Computed values

According to PBEsol, orthorhombic Y3GaO6 (space group Cmc21) has a lowest zone-center optical phonon frequency (negative if imaginary) of 91.49 cm-1.
According to SevenNet-l3i5 (machine-learned potential), Pt5GaP (space group P4/mmm) (-4.5% uniaxial strain along [110]) has a lowest zone-center optical phonon frequency (negative if imaginary) of 45.78 cm-1.